First-principles data

Ti2TaMo (space group P4/mmm), on the lattice of Ti2TaFe / r2SCAN / theoretical band gap E_g 0.00 eV
BaLaPd2P2 (space group P-3m1), -2.4% biaxial strain in the (0001) plane / HSE06 / theoretical band gap E_g 0.00 eV
C2H7N3S2 (space group P-1) / r2SCAN+D3(BJ) (remark: doubtful) / directionally averaged hole effective mass (harmonic mean) 3.838 mₑ
Hg6TeS3Se2, 2D form / SCAN (remark: doubtful) / ionization potential 5.36 eV
Cu4ZnGe (space group P-1) / SOGGA11 / mean density of states in a window of roughly ±0.2 eV centred on E_F 0.274 states/eV per atom
WMo2TaO8 (space group P2/m) / PBEsol / enthalpy of formation -2.12 eV atom⁻¹
Ti8Co7Ir (space group I4/mmm), at 16 GPa / PBEsol+DMFT / highest long-lived on-site d-electron moment in the paramagnetic (PM) phase 0.576 μB / maximum equal-time d-shell moment 1.617 μB / quasiparticle mass enhancement 1.590
CrGeO4 (space group P-421m) / PBEsol / net magnetization 0.33 μB/atom
V3Mn2ReCo3Pt3 (space group P-1), +0.75% biaxial strain in the (100) plane / r2SCAN (remark: doubtful) / atomic volume 13.6 A^3/atom
CoPd4In (space group Cmmm) / vdW-DF-cx / net magnetization 0.37 μB/atom
TiIrCoAl (space group F-43m) / PBEsol / B_0 219 GPa
Hf3ScP2 (space group P-4m2), on the lattice of Hf3ScAs2 / GAM / mean density of states in a window of roughly ±0.2 eV centred on E_F 0.616 states/eV per atom
LiSeAsS (space group Cm), +0.5% biaxial strain in the (100) plane / HSE06 / theoretical E_g^dir 0.975 eV / median photon energy of the optical transitions 1.720 eV
TaW4S9Te (space group R3m) / r2SCAN+D3(BJ) / atomic volume 18.8 A^3/atom
CaNiO (space group P42/mmc), on the lattice of CaNiN / r2SCAN / average distance from each atom to its closest neighbor 2.006 angstrom / average of the 2 shortest interatomic distances from the O site 1.762 angstrom
Sc5AlN6 (space group P4/mmm) / r2SCAN / density 4.216 g/cm³ / average distance from each atom to its closest neighbor 2.155 angstrom / cell parameter a 3.157 angstrom / unit cell dimension c 13.27 angstrom / average of the 6 shortest interatomic distances from the Al site 2.173 angstrom
As4SeS2 (space group R-3m) / rVV10 / atomic volume 22.5 A^3/atom
HfO2 (space group P42/nmc), -1.6% uniaxial strain along [110] / HSE12 / theoretical band gap E_g 6.82 eV; vs expt.: unstrained HfO2 (phase not stated): band gap 5.8 eV (approximate)
TaPt2Ni (space group I-4m2) / PBEsol / enthalpy of formation -0.62 eV atom⁻¹
ScCr2AlO6 (space group R3) / r2SCAN / B_0 228 GPa
Ba2RuFeO6 (space group Fm-3m), -0.75% uniaxial strain along [111] / r2SCAN / net magnetization 0.80 μB/atom
nitrogen (space group P-1), at 3 GPa / HSE06+D3(BJ) (remark: doubtful) / directionally averaged hole effective mass (harmonic mean) 4.259 mₑ
Ni3Co4Pt3 (space group P3m1) / HSE06 / theoretical band gap E_g 0.00 eV
CoNiGe2 (space group P21/m) / HSE06 / atomic volume 12.6 A^3/atom